Computed values

| Crystal | Symmetry | Theory | Result | experiment |
|---|---|---|---|---|
| Al1 I2 Pd5 | I4/mmm | r2SCAN+rVV10 | E_form -0.43 eV atom⁻¹ | - |
| Ga1 Hf1 Ru2 | Fm-3m | DFT (r2SCAN) | first-neighbor distance r(Ru–Ga) 2.70 Å; first-neighbor distance r(Ru–Hf) 2.70 Å | - |
| C6H8O6U | P-1 | DFT (r2SCAN) | r²SCAN bandgap excluding SOC 2.91 eV | - |
| Ag1 Al1 F6 Mg1 | P-31c | r2SCAN shifted to the HSE06 gap | E_onset (direct absorption, α = 1/μm) 5.91 eV; calculated blueshift of the absorption onset from the bandgap 0.77 eV; E_onset (direct absorption, α = 10/μm) 8.79 eV; α_dir(589 nm) 0.00 per μm; theoretical maximum power conversion efficiency of a 0.5 μm thick solar cell from direct absorption 0.0 % | - |
| Cr1 Fr1 Mo2 O8 | P-3m1 | r2SCAN+U shifted to the HSE06 gap | real part of the refractive index at 589 nm with the electric field perpendicular to c 1.92; real part of the refractive index for E ∥ c at 589 nm 1.90 | - |
| K2IrCuH6 | P-3m1 | DFT (r2SCAN) | effective mass of electrons 0.75 m_e | - |
| Mn3O5 | P-1 | r2SCAN+U | atomic volume 10.3 A^3/atom | - |
| Tl2Mn2ZrS4 | C2/m | DFT (r2SCAN) | first-neighbor distance r(Mn–S) 2.33 Å; first-neighbor distance r(Zr–S) 2.65 Å; first-neighbor distance r(Tl–S) 3.22 Å | - |
| Cu3 Mg4 Ni1 | P4/mmm | DFT (r2SCAN) | wavelength of the dip in reflectivity 740 nm; reflectivity at the bottom of the spectral dip 67 % | - |
| riotintoite (Al(SO4)(OH)·3H2O) | - | r2SCAN+rVV10 | convex hull distance ΔE_hull 0.0 meV/atom; crystal binding energy relative to isolated atoms 4.25 eV atom⁻¹; mass per unit volume 2.23 g/cm³ | density 2.129 g/cm³ (riotintoite, single crystal, calculated from cell and empirical formula, X-ray) |
| ordered AgTe0.5Se0.5 | P1 | r2SCAN+rVV10 | first-neighbor distance r(Ag–Se) 2.60 Å; first-neighbor distance r(Ag–Te) 2.76 Å | - |
| Ag2 Au3 Ba3 | Cmcm | DFT (r2SCAN) | E_form -0.62 eV atom⁻¹ | - |